- Cu2BeSnTe4 in I-4: r²SCAN and r²SCAN+rVV10 high-frequency dielectric constant 13.2, ε0 − ε∞ 1.53, refractive index n 3.63, Δn 0.029, reflectance R (hν < Eg) 0.323, electronic polarizability 40.8 Å³ per formula unit
- CuInAl4Se8 in C2: HSE06 hybrid DFT high-frequency dielectric constant 5.92, refractive index n 2.43, Δn 0.014, reflectance R (hν < Eg) 0.174, electronic polarizability 51.4 Å³ per formula unit
- V4SrRb2O12 in P4/nbm: r2SCAN meta-GGA high-frequency dielectric constant 3.05, refractive index n 1.75, Δn 0.062, reflectance R (hν < Eg) 0.074, electronic polarizability 32.5 Å³ per formula unit, wavenumber of the highest-lying longitudinal polar phonon 1026 1/cm
- LaInO3 in P63/mmc: r2SCAN meta-GGA high-frequency dielectric constant 4.18, ε0 − ε∞ 15.1, refractive index n 2.04, Δn 0.025, reflectance R (hν < Eg) 0.118, electronic polarizability 9.64 Å³ per formula unit
- FeF3 in Pm-3m: HSE06 hybrid DFT high-frequency dielectric constant 2.45, refractive index n 1.57, Δn 0.000, reflectance R (hν < Eg) 0.049, electronic polarizability 4.46 Å³ per formula unit [experimental value: FeF3 (rhombohedral, R-3c): refractive index 1.54 (single crystal, at 525 nm)]
- V2Mn3Ca2Ba7O20 in R-3m: r²SCAN+U and HSE06 (remark: has imaginary modes) high-frequency dielectric constant 3.94, refractive index n 1.98, Δn 0.093, reflectance R (hν < Eg) 0.109, electronic polarizability 59.9 Å³ per formula unit, wavenumber of the highest-lying longitudinal polar phonon 951 1/cm
- SrBa2As2 in P21/c: HSE06 hybrid DFT high-frequency dielectric constant 7.09, refractive index n 2.66, Δn 0.071, reflectance R (hν < Eg) 0.206, electronic polarizability 29.8 Å³ per formula unit
- MoBr3 in P63/mcm: HSE06 hybrid DFT high-frequency dielectric constant 4.26, refractive index n 2.06, Δn 0.474, reflectance R (hν < Eg) 0.121, electronic polarizability 14.9 Å³ per formula unit
- AlCaSiH in P3m1: HSE06 hybrid DFT high-frequency dielectric constant 11.5, refractive index n 3.39, Δn 0.290, reflectance R (hν < Eg) 0.297, electronic polarizability 13.0 Å³ per formula unit
- AgYS2 in P3m1: r2SCAN meta-GGA high-frequency dielectric constant 6.20, ε0 − ε∞ 7.17, refractive index n 2.49, Δn 0.004, reflectance R (hν < Eg) 0.182, electronic polarizability 14.1 Å³ per formula unit
- Sr4RhNbO8 in Cmmm: r2SCAN meta-GGA high-frequency dielectric constant 4.97, ε0 − ε∞ 14.1, refractive index n 2.23, Δn 0.144, reflectance R (hν < Eg) 0.145, electronic polarizability 26.7 Å³ per formula unit
- zinc blende CdTe in F-43m: HSE06 hybrid DFT high-frequency dielectric constant 7.04, refractive index n 2.65, Δn 0.000, reflectance R (hν < Eg) 0.205, electronic polarizability 11.1 Å³ per formula unit [experimental value: electronic permittivity 7.3 (single crystal, 293 K, polished on cloth, infrared reflectivity), refractive index 2.6 (at 10000 nm)]